First-principles data

| crystal | symmetry | theory | remark | B/G | longitudinal sound velocity [km/s] | S-wave velocity V_S [km/s] | Debye velocity [km/s] | T_D [K] | glass limit of κ_lat [W/(m K)] |
|---|---|---|---|---|---|---|---|---|---|
| triclinic In6IrSe2S | P1 | r2SCAN+rVV10 | metallic, and in good metals electrons carry most of the heat | 2.67 | 3.05 | 1.53 | 1.71 | 170 | 0.38 |
| NiGa2Cl8 | C2/c | r2SCAN+U+rVV10 | - | 1.72 | 2.86 | 1.64 | 1.82 | 187 | 0.41 |
| rhombohedral Y8PtAs3Se4 | R-3m | r²SCAN | metallic, and in good metals electrons carry most of the heat | 1.79 | 4.61 | 2.61 | 2.90 | 298 | 0.65 |
| tetragonal CaRh4In8 | I4/mmm | r²SCAN | metallic, and in good metals electrons carry most of the heat | 2.36 | 4.39 | 2.28 | 2.56 | 282 | 0.68 |